compound & theory & remark & barrier to manganese migration by an interstitial or interstitialcy mechanism along [4-510] [eV] \\
\hline
Mn diffusion along the Σ7 (21-30)[0001] symmetric tilt grain boundary in hcp Ru & PBEsol & the same calculation in r2SCAN missed its lab check; may depend on the cell's width & 3.69 \\